First-principles data

When the second transition state in the aqueous cleavage of the Si-Si bond of Si(SiH3)3-SiH3 (a cluster model of silicon) by OH⁻ (3 further explicit waters, etchant at 1 mol/L, direct path with no adduct; at this point: H transfer) is calculated with ωB97M-V/SMD//B3LYP-D4, the Si-Si Wiberg bond order (bond to the leaving group) is 0.03, the intrinsic atomic orbital charge on the central Si is 0.49 e and the intrinsic atomic orbital charge on the leaving Si is -0.08 e.
When the intermediate in the aqueous oxidation of the Si-Si bond of Si(OH)-Si across the dimer of a nine-atom cage cut from Si(100) and capped with H (a cluster model of silicon) by HO2⁻ (3 further explicit waters, etchant at 1 mol/L, multistep oxidation; at this point: adduct) is calculated with ωB97M-V/SMD//B3LYP-D4, the Si-Si Wiberg bond order (bond to the leaving group) is 0.87, the intrinsic atomic orbital charge on the central Si is 0.81 e and the intrinsic atomic orbital charge on the leaving Si is -0.04 e.